DFT results

We ran B2GP-PLYP-D3(BJ)//ωB97X-D3(BJ) on the gas-phase ion-pair dissociation e⁻ + CF3CF=CHF → CHFCFCF2⁺ + F⁻ + e⁻ (parent molecule: (Z)-1,2,3,3,3-pentafluoropropene) (remark: not checked against measurements) and found that its thermochemical threshold at 0 K is 9.50 eV.
We ran PBE0-D3(BJ)//ωB97X-D3(BJ) on the gas-phase ion-pair formation e⁻ + Zn(OH)(iPr-amd) → Zn(OH)⁻ + iPr-amd⁺ (rearranged) + e⁻ (iPr-amd: N,N'-diisopropylacetamidinato) (remark: not checked against measurements) and found that its thermochemical threshold at 0 K is 7.71 eV.
When the process e⁻ + Au(N2) → Au⁻ + N2 (DEA, gas phase) is calculated with ωB97M-V//ωB97X-D3(BJ) (remark: not checked against measurements; unsure, as CCSD(T) disagrees), the thermochemical threshold at 0 K is -1.85 eV.
When the gas-phase dissociative ionization e⁻ + Pt(CO)2(NCMe) → Pt(CO)2 + MeCN⁺ + 2 e⁻ (NCMe: acetonitrile) is calculated with r2SCAN-D4//ωB97X-D3(BJ) (remark: not checked against measurements), the thermochemical threshold at 0 K is 12.22 eV.